Formula  Space group  Case  Functional  Remark  Result
diamond cubic Si  Fd-3m  C on Si's site next to interstitial Na, net spin 1 μB at charge 0 and 0 μB at charge -1  r²SCAN + one-dimensional multiphonon theory with HSE06 coupling  one charge is never the lowest (negative U); the pair isn't bound at some charges; such values missed their lab check badly, and real capture can be far faster  electron trapping cross-section at 300 K, direct multiphonon mechanism, trap charge 0 before capture 1.5e-14 cm²
bixbyite In₂O₃  No. 206  magnesium substituting for indium, indium site having 6 oxygen neighbours, mean distance 2.19 Å, excess of spin-up over spin-down worth 1 μB at charge 0 and 0 μB at charge -1, charge -1 relaxed to a metastable form  DD-r²SCAN + one-dimensional multiphonon theory with HSE06 coupling  the same atoms are lower as another defect; the host also self-traps holes; from an extrapolated curve; near or past the s-wave limit, so it only shows fast capture; such values missed their lab check badly, and real capture can be far faster  σ_p (direct multiphonon, 300 K, q = -1) 1.4e-13 cm²
wurtzite GaN  -  phosphorus substituting for nitrogen next to calcium substituting for gallium, total magnetic moment 0 μB for q = +1 and 1 μB for q = 0, metastable configuration at q = +1  DD-r²SCAN + one-dimensional multiphonon theory with HSE06 coupling  it has rearranged away from the named sites; one vibration describes it poorly; from an extrapolated curve; other routes probably dominate; such values missed their lab check badly, and real capture can be far faster  σ_p (direct multiphonon, 300 K, q = 0) 5.8e-19 cm²
zinc-blende GaAs  F-43m  B on Ga's site next to a vacancy of As, net spin 0 μB at charge +3 and 1 μB at charge +2  HISS + one-dimensional multiphonon theory with HSE06 coupling  one charge is never the lowest (negative U); such values missed their lab check badly, and real capture can be far faster  σ_p (direct multiphonon, 300 K, q = +2) 5.3e-18 cm²
tetragonal SrTiO₃  -  tungsten substituting for titanium, total magnetization (μB): 0 for q = +2, 1 for q = +1  r²SCAN + one-dimensional multiphonon theory with HSE06 coupling  one charge would lose its carrier to a band; depends on the cell's size; may include a distortion of the host itself; other routes probably dominate; such values missed their lab check badly, and real capture can be far faster  electron trapping cross-section at 300 K, direct multiphonon mechanism, trap charge +2 before capture 5.6e-16 cm²
HfO2  Pca21  N on O's site, on the O site with 3 Hf neighbours at a mean 2.10 Å, net spin 0 μB at charge +3 and 1 μB at charge +2  HISS + one-dimensional multiphonon theory with HSE06 coupling  it has rearranged away from the named sites; a lower electronic state was found; the carrier changes its orbital on the way; one vibration describes it poorly; from an extrapolated curve; near or past the s-wave limit, so it only shows fast capture; such values missed their lab check badly, and real capture can be far faster  electron trapping cross-section at 300 K, direct multiphonon mechanism, trap charge +3 before capture 5.9e-13 cm²
wurtzite AlN  No. 186  nitrogen-site vacancy next to silicon substituting for aluminum, total magnetic moment 1 μB for q = +3 and 0 μB for q = +2, metastable configuration at q = +3  HISS + one-dimensional multiphonon theory with HSE06 coupling  one charge is never the lowest (negative U); the pair isn't bound at some charges; the repulsion is overstated; such values missed their lab check badly, and real capture can be far faster  σ_p (direct multiphonon, 300 K, q = +2) 5.4e-22 cm²
cubic Y2O3  Ia-3  Fe on Y's site, on the Y site with 6 O neighbours at a mean 2.28 Å, net spin 4 μB at charge +1 and 5 μB at charge 0  DD-r²SCAN + one-dimensional multiphonon theory with HSE06 coupling  the host also self-traps holes; from an extrapolated curve; such values missed their lab check badly, and real capture can be far faster  σ_p (direct multiphonon, 300 K, q = 0) 8.7e-16 cm²
HfZrO4  Pc  Ga on Hf's site next to a vacancy of O, on the O site with 2 Hf + 1 Zr neighbours at a mean 2.11 Å, net spin 0 μB at charge -1 and 1 μB at charge -2  DD-r²SCAN + one-dimensional multiphonon theory with HSE06 coupling  such values missed their lab check badly, and real capture can be far faster  electron trapping cross-section at 300 K, direct multiphonon mechanism, trap charge -1 before capture 4e-16 cm²
β-Si₃N₄  -  nitrogen-site vacancy next to carbon substituting for silicon, on N bonded to 3 Si at 1.73 Å on average, magnetization 1 μB per cell at charge +2 and 0 μB per cell at charge +1  HSE06 + one-dimensional multiphonon theory  one charge is never the lowest (negative U); such values missed their lab check badly, and real capture can be far faster  σ_p (direct multiphonon, 300 K, q = +1) 5.7e-23 cm²; σ_p (direct multiphonon, 450 K, q = +1) 1.3e-21 cm²; direct multiphonon rate coefficient for hole capture at T = 300 K into the defect with initial charge q = +1 6.6e-16 cm³/s; activation energy of the hole capture cross section near 300 K for charge state +1 0.22 eV
α-quartz SiO₂  -  interstitial hydrogen atom next to phosphorus substituting for silicon, total magnetization (μB): 0 for q = 0, 1 for q = -1  r²SCAN + one-dimensional multiphonon theory with HSE06 coupling  one charge is never the lowest (negative U); one vibration describes it poorly; from an extrapolated curve; such values missed their lab check badly, and real capture can be far faster  electron trapping cross-section at 300 K, direct multiphonon mechanism, trap charge 0 before capture 3e-24 cm²
HfSiO4  I41/amd  Y on Hf's site, net spin 1 μB at charge 0 and 0 μB at charge -1  DD-r²SCAN + one-dimensional multiphonon theory with HSE06 coupling  the carrier changes its orbital on the way; from an extrapolated curve; other routes probably dominate; near or past the s-wave limit, so it only shows fast capture; such values missed their lab check badly, and real capture can be far faster  σ_p (direct multiphonon, 300 K, q = -1) 3e-13 cm²
rutile TiO₂  No. 136  cobalt substituting for titanium, total magnetic moment 1 μB for q = 0 and 2 μB for q = -1, metastable configuration at q = -1  r²SCAN + one-dimensional multiphonon theory with HSE06 coupling  the same atoms are lower as another defect; a lower electronic state was found; depends on the cell's size; such values missed their lab check badly, and real capture can be far faster  electron trapping cross-section at 300 K, direct multiphonon mechanism, trap charge 0 before capture 2.4e-17 cm²
hexagonal La₂O₃  No. 164  titanium substituting for lanthanum, total magnetic moment 1 μB for q = 0 and 0 μB for q = -1, metastable configuration at q = -1  HSE06 + one-dimensional multiphonon theory  a lower electronic state was found; from an extrapolated curve; such values missed their lab check badly, and real capture can be far faster  electron trapping cross-section at 300 K, direct multiphonon mechanism, trap charge 0 before capture 6.3e-16 cm²; electron trapping cross-section at 150 K, direct multiphonon mechanism, trap charge 0 before capture 7.5e-17 cm²; electron trapping cross-section at 450 K, direct multiphonon mechanism, trap charge 0 before capture 1.6e-15 cm²; C_n (300 K, direct multiphonon capture, defect charge q = 0 before capture) 7.2e-09 cm³/s; E_a of the electron capture cross section around 300 K, defect initially in charge state 0 0.07 eV
cubic CdTe  -  ruthenium substituting for cadmium, total magnetization (μB): 4 for q = 0, 3 for q = -1  DD-r²SCAN + one-dimensional multiphonon theory with HSE06 coupling  depends on where the coupling is taken; such values missed their lab check badly, and real capture can be far faster  electron trapping cross-section at 300 K, direct multiphonon mechanism, trap charge 0 before capture 4.4e-22 cm²
h-BN  -  nitrogen on the boron site, total magnetization (μB): 0 for q = 0, 1 for q = -1  DD-r²SCAN + one-dimensional multiphonon theory with HSE06 coupling  a lower electronic state was found; the same atoms are lower as another defect; one vibration describes it poorly; from an extrapolated curve; such values missed their lab check badly, and real capture can be far faster  electron trapping cross-section at 300 K, direct multiphonon mechanism, trap charge 0 before capture 8.3e-20 cm²
4H-SiC  -  interstitial fluorine atom next to silicon on the carbon site, at the h site of C, total magnetic moment 0 μ_B for q = +1 and 1 μ_B for q = 0, metastable configuration for q = +1  DD-r²SCAN + one-dimensional multiphonon theory with HSE06 coupling  one charge is never the lowest (negative U); the carrier changes its orbital on the way; one vibration describes it poorly; such values missed their lab check badly, and real capture can be far faster  σ_p (direct multiphonon, 300 K, q = 0) 1.1e-16 cm²
zinc-blende ZnSe  F-43m  Cr on Zn's site, net spin 3 μB at charge +1 and 4 μB at charge 0  HISS + one-dimensional multiphonon theory with HSE06 coupling  such values missed their lab check badly, and real capture can be far faster  σ_p (direct multiphonon, 300 K, q = 0) 1.2e-14 cm²
wurtzite ZnO  P63mc  vanadium (V, which isn't a vacancy) on Zn's site, net spin 1 μB at charge +2 and 2 μB at charge +1  DD-r²SCAN + one-dimensional multiphonon theory with HSE06 coupling  other routes probably dominate; such values missed their lab check badly, and real capture can be far faster  σ_p (direct multiphonon, 300 K, q = +1) 5.7e-21 cm²
monoclinic Ga₂O₃  -  phosphorus substituting for oxygen, oxygen site having 3 gallium neighbours, mean distance 1.91 Å, excess of spin-up over spin-down worth 0 μB at charge +1 and 1 μB at charge 0, charge +1 relaxed to a metastable form  r²SCAN + one-dimensional multiphonon theory with HSE06 coupling  a lower electronic state was found; one charge is never the lowest (negative U); one vibration describes it poorly; from an extrapolated curve; other routes probably dominate; such values missed their lab check badly, and real capture can be far faster  electron trapping cross-section at 300 K, direct multiphonon mechanism, trap charge +1 before capture 1.7e-21 cm²
monoclinic ZrO₂  -  chlorine substituting for oxygen, on O bonded to 3 Zr at 2.09 Å on average, magnetization 1 μB per cell at charge +2 and 0 μB per cell at charge +1  r²SCAN + one-dimensional multiphonon theory with HSE06 coupling  one charge is never the lowest (negative U); one charge would lose its carrier to a band; the host also self-traps holes; from an extrapolated curve; such values missed their lab check badly, and real capture can be far faster  σ_p (direct multiphonon, 300 K, q = +1) 2.6e-22 cm²
Si₂N₂O  No. 36  scandium substituting for silicon, total magnetization (μB): 1 for q = 0, 0 for q = -1  HSE06 + one-dimensional multiphonon theory  from an extrapolated curve; near or past the s-wave limit, so it only shows fast capture; such values missed their lab check badly, and real capture can be far faster  σ_p (direct multiphonon, 300 K, q = -1) 2.6e-12 cm²; σ_p (direct multiphonon, 150 K, q = -1) 5.4e-12 cm²; σ_p (direct multiphonon, 450 K, q = -1) 1.6e-12 cm²; direct multiphonon rate coefficient for hole capture at T = 300 K into the defect with initial charge q = -1 2e-05 cm³/s; activation energy of the hole capture cross section near 300 K for charge state -1 -0.03 eV
corundum (Al₂O₃)  -  zinc substituting for aluminum, total magnetization (μB): 2 for q = +1, 1 for q = 0  HSE06 + one-dimensional multiphonon theory  the carrier changes its orbital on the way; such values missed their lab check badly, and real capture can be far faster  σ_p (direct multiphonon, 300 K, q = 0) 1.2e-15 cm²; σ_p (direct multiphonon, 150 K, q = 0) 1.8e-15 cm²; σ_p (direct multiphonon, 450 K, q = 0) 9.4e-16 cm²; direct multiphonon rate coefficient for hole capture at T = 300 K into the defect with initial charge q = 0 9.8e-09 cm³/s; activation energy of the hole capture cross section near 300 K for charge state 0 -0.02 eV
tetragonal GeO₂  -  iron substituting for germanium, total magnetic moment 2 μB for q = 0 and 3 μB for q = -1, metastable configuration at q = -1  DD-r²SCAN + one-dimensional multiphonon theory with HSE06 coupling  a lower electronic state was found; depends on where the coupling is taken; such values missed their lab check badly, and real capture can be far faster  electron trapping cross-section at 300 K, direct multiphonon mechanism, trap charge 0 before capture 2.5e-22 cm²
rutile SnO₂  No. 136  zinc substituting for tin, total magnetization (μB): 2 for q = 0, 1 for q = -1  HSE06 + one-dimensional multiphonon theory  the same atoms are lower as another defect; the carrier changes its orbital on the way; from an extrapolated curve; other routes probably dominate; depends on where the coupling is taken; such values missed their lab check badly, and real capture can be far faster  electron trapping cross-section at 300 K, direct multiphonon mechanism, trap charge 0 before capture 2.1e-17 cm²; electron trapping cross-section at 150 K, direct multiphonon mechanism, trap charge 0 before capture 1.6e-17 cm²; electron trapping cross-section at 450 K, direct multiphonon mechanism, trap charge 0 before capture 2.4e-17 cm²; C_n (300 K, direct multiphonon capture, defect charge q = 0 before capture) 5e-10 cm³/s; E_a of the electron capture cross section around 300 K, defect initially in charge state 0 0.01 eV
C  Fd-3m  Cl on C's site, net spin 2 μB at charge -1 and 1 μB at charge -2  HISS + one-dimensional multiphonon theory with HSE06 coupling  such values missed their lab check badly, and real capture can be far faster  electron trapping cross-section at 300 K, direct multiphonon mechanism, trap charge -1 before capture 8.4e-19 cm²
diamond-cubic Ge  No. 227  vacancy next to a substitutional boron atom, total magnetization (μB): 1 for q = -2, 0 for q = -3  r²SCAN + one-dimensional multiphonon theory with HSE06 coupling  the pair isn't bound at some charges; less sure for a partly filled level; depends on the cell's size; one charge would lose its carrier to a band; other routes probably dominate; such values missed their lab check badly, and real capture can be far faster  electron trapping cross-section at 300 K, direct multiphonon mechanism, trap charge -2 before capture 2.3e-19 cm²
rhombohedral LaAlO₃  -  interstitial hydrogen atom, total magnetization (μB): 1 for q = 0, 0 for q = -1  DD-r²SCAN + one-dimensional multiphonon theory with HSE06 coupling  one charge is never the lowest (negative U); one vibration describes it poorly; from an extrapolated curve; such values missed their lab check badly, and real capture can be far faster  electron trapping cross-section at 300 K, direct multiphonon mechanism, trap charge 0 before capture 1.1e-14 cm²
InGaZnO4  P2/m  Al on Ga's site next to interstitial O, with its cations ordered, net spin 1 μB at charge +1 and 0 μB at charge 0  DD-r²SCAN + one-dimensional multiphonon theory with HSE06 coupling  from an extrapolated curve; such values missed their lab check badly, and real capture can be far faster  σ_p (direct multiphonon, 300 K, q = 0) 1.1e-15 cm²